DFT results

When a Gd2S3-type Sc2O3(100) slab (film 5.6 angstroms in thickness) is calculated with HISS (remark: doubtful: it includes the strain energy of another functional's geometry), the surface energy is 0.8 J/m2. We ran PET-OMat-S (machine-learned potential) on an IrRhPd(10-10) slab (P-3m1) (film 9.4 angstroms in thickness) and found that its surface energy is 2.1 J/m2. We ran PET-OMat-S (machine-learned potential) on the (001) surface of KGeTe3 (P-1) (19.6 Å film) and found that its surface energy is 0.2 J/m2. We ran MS-B86bl on a Mg3La3Au2In(10-10) slab (P-62m) (film 19.6 angstroms in thickness) (remark: doubtful: it includes the strain energy of another functional's geometry) and found that its surface energy is 1.0 J/m2. When an YCu4P2(001) slab (P42/mnm) (film 7.5 angstroms in thickness) is calculated with r2SCAN+SOC (remark: doubtful: it includes the strain energy of another functional's geometry), the surface energy is 1.3 J/m2. When the (001) surface of Pt5PdCu6 (P2/m) (13.0 Å film) is calculated with r2SCAN+D3(BJ)-ATM, the surface energy is 1.8 J/m2. When a CsNa2H2F(010) slab (Immm) (film 6.9 angstroms in thickness) is calculated with r2SCAN, the surface energy is 0.3 J/m2. We ran HSE06 on an In4GaAs3Sb2(010) slab (Cm) (film 6.6 angstroms in thickness) (remark: doubtful: it includes the strain energy of another functional's geometry) and found that its surface energy is 0.5 J/m2.